Computed values

When trigonal Na2SrSe2 [P-3m1, No. 164] (+2% biaxial (11-20) strain at constant perpendicular cell length) is calculated with PBEsol+D3(BJ), the electron effective mass is 0.21 m_0.
When MgZn3Te4 [P-43m] is calculated with r²SCAN, the electron effective mass is 0.13 m_0.
When AsS [C2/c] (at 3 GPa) is calculated with rev-vdW-DF2, the electron effective mass is 0.48 m_0.
We ran HSE06 on tetragonal AISe [P4_2/m, No. 84] (uniaxially strained by +1% along [100]) and found that its electron effective mass is 0.43 m_0.
When rhombohedral CB4Cl6O [R3m, No. 160] (at 1 gigapascals) is calculated with r²SCAN+D4 (remark: doubtful), the electron effective mass is 1.95 m_0.
We ran LDA on alpha-germanium(II) sulfide (strained +5.4% in shear between [100] and [010]) (remark: doubtful) and found that its electron effective mass is 0.37 m_0.
When elpasolite Cs2NaYBr6 [Fm-3m] (-0.8% biaxial strain in the (001) plane) is calculated with BLYP (remark: doubtful), the electron effective mass is 1.59 m_0.
We ran rev-vdW-DF2 on Co2ClI5 [Amm2] and found that its electron effective mass is 0.52 m_0.
When monoclinic K2Pt4SeS5 [Cm, No. 8] (using the Rb2Pt4SeS5 cell parameters) is calculated with r²SCAN, the electron effective mass is 0.48 m_0.
When triclinic C10H6F6N2O2 [P-1, No. 2] is calculated with rVV10 (remark: doubtful), the electron effective mass is 2.25 m_0.
When KTlI2 [R-3m] (at 6 GPa) is calculated with PBEsol, the electron effective mass is 0.70 m_0.
When hexagonal ordered InTe0.5Se0.5 [P-6m2, No. 187] (0% unlike-species pairs, P-6m2 ordering) is calculated with r²SCAN+D3(BJ), the electron effective mass is 0.12 m_0.
When zircon-type hafnium(IV) silicate (uniaxially strained by +1% along [001]) is calculated with GAM (remark: doubtful), the electron effective mass is 3.68 m_0.
We ran GLLB-SC on hexagonal trichloromethane [P6_3, No. 173] (at 8 gigapascals) and found that its electron effective mass is 1.10 m_0.
When monoclinic Mg2TaN3 [C2/c, No. 15] (uniaxially strained by -0.75% along [010]) is calculated with LDA, the electron effective mass is 0.58 m_0.
We ran PBEsol on tetragonal BeSc2SiN4 [I-42m, No. 121] (using the BeAl2SiN4 cell parameters) and found that its electron effective mass is 0.43 m_0.
We ran r²SCAN on SrPtO3 [Imma] (remark: doubtful) and found that its electron effective mass is 2.04 m_0.
We ran N12 on chalcopyrite ZnSiAs2 [I-42d] (+3.6% uniaxial strain along [001]) and found that its electron effective mass is 0.07 m_0.
When monoclinic SnGe3Se3Te [Pm, No. 6] is calculated with GLLB-SC, the electron effective mass is 0.47 m_0.
We ran vdW-DF-C09 on orthorhombic PbAg2GeO4 [I222, No. 23] (at 4 gigapascals) and found that its electron effective mass is 0.70 m_0.
When C20H10N2 [P-1] (at 6 GPa) is calculated with TASK, the electron effective mass is 1.90 m_0.
We ran r²SCAN+D3(BJ) on rhombohedral Ga2SnI6 [R3, No. 146] (remark: doubtful) and found that its electron effective mass is 0.87 m_0.
We ran rev-vdW-DF2 on rhombohedral ytterbium oxide chloride [R-3m, No. 166] (uniaxial [11-20] strain of -3%, laterally clamped) and found that its electron effective mass is 1.22 m_0.
When Sr2HfPtO6 [C2/m] (at 10 GPa) is calculated with SOGGA (remark: doubtful), the electron effective mass is 0.48 m_0.
When monoclinic CaZrTi2O7 [C2, No. 5] is calculated with optB88-vdW, the electron effective mass is 2.44 m_0.
We ran LDA on Ga2TeSe4 [I4/m] (+1% uniaxial strain along [001]) and found that its electron effective mass is 0.22 m_0.
We ran vdW-DF-cx on orthorhombic C3H3IO2 [Cmce, No. 64] (at 1 gigapascals) and found that its electron effective mass is 1.95 m_0.
When BaZn2O3 [Cmmm] is calculated with PBEsol, the electron effective mass is 0.36 m_0.
When rhombohedral CdSb2S4 [R-3m, No. 166] is calculated with vdW-DF-C09, the electron effective mass is 0.23 m_0.
When Cd2Mg6S5Te3 [P3m1] (+1% biaxial strain in the (0001) plane) is calculated with TASK, the electron effective mass is 0.40 m_0.
When ScBiS3 [R3c] (+2% biaxial strain in the (0001) plane) is calculated with r²SCAN (remark: doubtful), the electron effective mass is 0.77 m_0.
When monoclinic C20H12F2N4O4 [C2/c, No. 15] is calculated with rVV10 (remark: doubtful), the electron effective mass is 7.44 m_0.